Simulation summary

Compound; Space group; Case; Functional; Remark; Zr-rich equilibrium activation enthalpy of diffusion via V_Zr, with its most stable site as the zero of energy [eV]; Q (V_Zr mechanism, equilibrium, B-rich, from the most stable site) [eV]
zirconium boride; P6/mmm; Be dissolved, element-rich limits at μi = μi(pure element) or where a vacancy formation energy reaches zero, other compounds neglected; PBEsol on r²SCAN geometries; "the same calculation in r2SCAN missed its lab check; may not be converged with the cell's size; this route is in doubt"; 15.39; 7.28